Computed values

We ran r2SCAN on a Li interstitial in diamond cubic silicon in Fd-3m (in its lowest form at each charge) and found that its relaxation volume for q = +1, E<sub>F</sub> at the VBM is 6.4 Å3, its V<sub>rel</sub> (q = +1, E<sub>F</sub> = CBM) is 3.6 Å3, its sensitivity of the defect formation energy to biaxial tensile strain in the (001) plane, charge state +1, electron chemical potential at the VBM is -49 meV/% and its rate of change of formation energy with axial tensile strain, stress applied along [110] only, charge +1, electron chemical potential at the valence band maximum is -23 meV/%.
When an Ag interstitial in monoclinic hafnia (in its lowest form at each charge) is calculated with HSE06 (remark: not checked against measurements), the relaxation volume for q = +3, E<sub>F</sub> at the VBM is 12.7 Å3, the V<sub>rel</sub> (q = +3, E<sub>F</sub> = CBM) is 12.9 Å3, the sensitivity of the defect formation energy to biaxial tensile strain in the (001) plane, charge state +3, electron chemical potential at the VBM is -205 meV/% and the rate of change of formation energy with axial tensile strain, stress applied along [100] only, charge +3, electron chemical potential at the valence band maximum is -46 meV/%.
We ran HSE06 on Ni substituting for Al in w-aluminum nitride (in its lowest form at each charge) (remark: not checked against measurements) and found that its relaxation volume for q = -1, E<sub>F</sub> at the VBM is 3.9 Å3, its V<sub>rel</sub> (q = -1, E<sub>F</sub> = CBM) is -3.1 Å3, its sensitivity of the defect formation energy to biaxial tensile strain in the (001) plane, charge state -1, electron chemical potential at the VBM is -196 meV/%, its dE_f/dε for uniaxial stress ∥ [100] (ε > 0 in tension, q = -1, E<sub>F</sub> = E<sub>VBM</sub>, min. over orientations) is -76 meV/% and its strain coefficient of the formation energy (tension positive) for uniaxial loading along [100] with free lateral relaxation, most positive over orientations, charge -1, Fermi level at E<sub>V</sub> is -56 meV/%.
When Bi substituting for Si in β-silicon nitride (in its lowest form at each charge) is calculated with r2SCAN (remark: not checked against measurements), the relaxation volume for q = -1, E<sub>F</sub> at the VBM is 11.0 Å3, the V<sub>rel</sub> (q = -1, E<sub>F</sub> = CBM) is 8.7 Å3, the sensitivity of the defect formation energy to biaxial tensile strain in the (001) plane, charge state -1, electron chemical potential at the VBM is -395 meV/%, the dE_f/dε for uniaxial stress ∥ [100] (ε > 0 in tension, q = -1, E<sub>F</sub> = E<sub>VBM</sub>, min. over orientations) is -286 meV/% and the strain coefficient of the formation energy (tension positive) for uniaxial loading along [100] with free lateral relaxation, most positive over orientations, charge -1, Fermi level at E<sub>V</sub> is 39 meV/%.
We ran r2SCAN (VASP) on P_Sb at the ISF on the (111) plane in indium antimonide in F-43m (charge 0) and found that its relaxation volume far from the fault is -21.5 Å3.
We ran r2SCAN on interstitial Si in Ti5Si3 in P63/mcm (in an open site, not as a dumbbell, lowest such form found) and found that its relaxation volume in a 144-site supercell is 12.3 Å3.
When Si at a substitutional site in fcc copper is calculated with r2SCAN (remark: the same calculation in PBEsol missed its lab check), the trace of the relaxation volume tensor is 0.8 Å3, the biaxial strain coefficient of the formation energy, (111) plane, tensile strain positive is -10 meV/% and the slope of defect formation energy vs. axial tensile strain, uniaxial stress in the [100] direction is -1 meV/%.
We ran DD-r2SCAN on Hg on Ga's site in wurtzite GaN in P63mc (in its lowest form at each charge) (remark: not checked against measurements) and found that its relaxation volume for q = -1, E<sub>F</sub> at the VBM is 9.9 Å3, its V<sub>rel</sub> (q = -1, E<sub>F</sub> = CBM) is 3.9 Å3, its sensitivity of the defect formation energy to biaxial tensile strain in the (001) plane, charge state -1, electron chemical potential at the VBM is -159 meV/% and its rate of change of formation energy with axial tensile strain, stress applied along [100] only, charge -1, electron chemical potential at the valence band maximum is -54 meV/%.